Compound, System, Functional, Remark, Result
gaseous silicon dichloride (SiCl2), "Cl atom (bonded to Si; one of 2 alike), isolated molecule", RPBE ΔSCF on r2SCAN+rVV10 geometries, -, "Cl 2p3/2 binding energy (referenced to the vacuum level, calibrated to one measured line) 206.06 eV; Cl 2p3/2 BE shift (reference: Cl attached to H in HCl vapor) -1.33 eV"
"a rearranged form of amorphous Al2O3 with OH, after adsorbing 1.8 HCl per nm²", 1.11 nm² cell, r2SCAN+rVV10, "a rebuilt layer, which a real surface needn't reach; one patch of a glass that a learned potential made", "mean Bader charge before modification of surface Al bonded to 1 Cl of the added atoms 2.58 e; avg. Bader partial charge, surface Al carrying 1 added Cl, after modification 2.57 e; mean d(Al–O) of intact back bonds, pre-modification, surface Al receiving 1 added Cl 1.855 Å; average backbond length to O after the modification for surface Al bound to 1 of the added Cl (intact backbonds only) 1.850 Å"